DFT results

rev-vdW-DF2 gives the band of the symmetric Si-H stretch of SiH3 bonded to Ge (one mode per cell) at the reacting site after the step SiH3CH3(g) → SiH3* + CH3* (at neighbouring atoms of two dimers in one row (bare Ge and bare Ge)) on otherwise H-covered Si(001)-2×1 (2.4 nm² cell) (remark: not checked against measurements; the product may have lower forms) an out-of-plane IR intensity per cell of 25 km/mol.

rev-vdW-DF2 gives the band of the bend of CH bonded to two C and Hf (the 5th highest in wavenumber of 5 such; 3 modes per cell) at the reacting site before the step O-H* + O-Hf(C5H5)(NMe2)2* → (O)2Hf(C5H5)(NMe2)* + HNMe2 (earlier: HfCp(NMe2)3 binds at O-H and loses NMe2 as HNMe2) on amorphous SiO2 with 4.1 OH per nm² (1.5 nm² cell) (remark: not checked against measurements; one small patch, and a learned potential made the glass) an out-of-plane IR intensity per cell of 75 km/mol.